DFT results

an N vacancy near the interface of SiO2 on Si3N4 (model 2) (z = 2.2 Å into a-Si3N4 (z = 0 at interface 2), bonding neighbors: 3 Si) was studied in hybrid DFT (HSE06) (remark: one site in one model; a metastable level; this method missed its lab check), where its vertical trap level ET − EV(a-Si3N4) for charge 0 → -1 equals 3.64 eV, its ionic relaxation energy in charge state -1 after a vertical transition from charge state 0 equals 1.04 eV, its vertical trap level ET − EV(a-Si3N4) for charge -1 → 0 equals 1.60 eV, its ionic relaxation energy in charge state 0 after a vertical transition from charge state -1 equals 0.99 eV and its mass-weighted displacement ΔQ between charge states 0 and -1 equals 1.7 amu^½ Å.